Computed values

[rev-vdW-DF2 with HSE06 band edges] zinc-blende InAs [F-43m, cubic], Zn_i, chemical potentials referenced to the elemental phases (remark: a lower state may be missing; not checked against measurements): formation energy with Fermi level in mid gap = 0.70 eV, most stable charge with Fermi level in mid gap = 2 e
[DFT-LDA] antipolar orthorhombic ZrO2 (space group Pbca) in which gadolinium and germanium substitute for 6.25% and 3.12% of the cations, respectively, and 1.56% of the oxygen sites are left empty to compensate, 0 GPa, Zr29Gd2GeO63 quasirandom supercell, single configuration (remark: not checked against measurements): shortest edge of the pseudocubic cell = 5.013 Å, middle edge of the pseudocubic cell = 5.034 Å, longest edge of the pseudocubic cell = 5.217 Å